Calculations on P incorporated on the Se sublattice (next to 1 Pb and 5 Sn) in PbSn3Se4 (Cmmm, No. 65) (1/16 substitution) with HSE06 (remark: doubtful: it includes the strain energy of another functional's geometry) yield a substitution energy E_sub of 1.34 eV.

Calculations on Pb incorporated on the As sublattice in a sheet of AsP3 (1/12 substitution) with r2SCAN+rVV10 (remark: doubtful) yield a substitution energy E_sub of 1.13 eV.

Calculations on Ge incorporated on the Al sublattice (site 3 of 4) in Al4NP3 (Cm, No. 8) (1/16 substitution) with r2SCAN yield a substitution energy E_sub of 2.52 eV.

With HSE06, we obtain for Pb incorporated on the Sn sublattice in kesterite BeCu2SnSe4 (1/4 substitution) (remark: doubtful: it includes the strain energy of another functional's geometry) a substitution energy E_sub of 0.83 eV.

Calculations on La incorporated on the Sr sublattice in Sr2PdCuAs2 (P-6m2, No. 187) (1/8 substitution) with PET-MAD-S 1.6 (machine-learned potential) yield a substitution energy E_sub of -0.81 eV.

Calculations on Cd substituting for Ga (site 1 of 2) in In3Ga2Al3As8 (Cm) (1 in 6) with MACE-MPA-0+D3(BJ) (machine-learned potential) yield a substitution energy E_sub of 0.73 eV.

Calculations on Hf incorporated on the Zn sublattice (site 2 of 8) in ZnS (zinc monosulfide) (P3m1, No. 156) (1/24 substitution) with r2SCAN yield a substitution energy E_sub of 1.68 eV.

Calculations on Ru substituting for Nb in rock-salt NbC (Fm-3m) (1 in 16) with HSE06 yield a substitution energy E_sub of 3.58 eV.

Calculations on Se incorporated on the S sublattice (site 3 of 3) in La3CuSiS7 (P63, No. 173) (1/28 substitution) with SevenNet-l3i5 (machine-learned potential) yield a substitution energy E_sub of 0.46 eV.

With PBEsol, we obtain for Ga incorporated on the Mg sublattice in ordered Mg0.5Hg0.5Se (I-42d, No. 122) (1/10 substitution) a substitution energy E_sub of 1.69 eV.

With r2SCAN, we obtain for Ga incorporated on the Mg sublattice in ordered Mg0.5Cd0.5S0.5Se0.5 (P4/mmm, No. 123) (1/8 substitution) (remark: doubtful: it includes the strain energy of another functional's geometry) a substitution energy E_sub of 2.73 eV.

With HSE06, we obtain for Ti substituting for Gd in GdNbO4 (C2/c) (1 in 4) (remark: doubtful: it includes the strain energy of another functional's geometry) a substitution energy E_sub of 2.98 eV.

With r2SCAN+rVV10, we obtain for Lu incorporated on the Sb sublattice in tetradymite-type Sb2SeTe2 (1/14 substitution) (remark: doubtful: it includes the strain energy of another functional's geometry) a substitution energy E_sub of -3.90 eV.

With PET-OMat-S (machine-learned potential), we obtain for Ga incorporated on the Sn sublattice (site 1 of 2) in ordered Sr0.5Ca0.5SnTe2 (P2/m, No. 10) (1/8 substitution) a substitution energy E_sub of 0.30 eV.

With mBEEF, we obtain for As incorporated on the Te sublattice (site 1 of 7) in HgZn6Te7 (P1, No. 1) (1/14 substitution) (remark: doubtful: it includes the strain energy of another functional's geometry) a substitution energy E_sub of 1.06 eV.

Calculations on As substituting for Fe in Heusler FeCo2Ge (Fm-3m) (1 in 8) with MACE-MPA-0 (machine-learned potential) yield a substitution energy E_sub of 1.01 eV.